First-principles data

Compound & Symmetry & System & Theory & Result & expt. \\
\hline
chalcopyrite CuGaS2 & I-42d & -2% uniaxial strain along [110] & r²SCAN & hole mass (harmonic mean over directions) 0.475 m_e; energy relative to the unstrained cell 2.515 meV/atom; uniaxial stress, positive in tension -2.169 GPa & unstrained CuGaS2 (chalcopyrite, I-42d): hole mass = 0.69 m_e \\
hexagonal YPt₂Al & P6₃/mmc, #194 & - & GGA-PBEsol & bulk modulus 143 GPa & - \\
Ta2SiSeTe & P3m1 & +2% uniaxial strain along [1-100] & OFR2 & density of states within about 0.2 eV of the Fermi level 0.283 states/eV per atom & - \\
orthorhombic W₆CoPtNi₄ & Amm2, #38 & -1.5% biaxial strain in the (100) plane & r²SCAN & volume 13.2 Å³ per atom & - \\